Crystal, Space group, Method, Largest local moment [μ_B], Saturation magnetic polarisation Js [T], Unsigned degree of spin polarisation at EF [%], FM stabilisation energy against the most favourable competing order [meV per magnetic atom]
NaGd2Se3, "Immm, #71", r²SCAN, 7.06, 0.00, 0.00, -10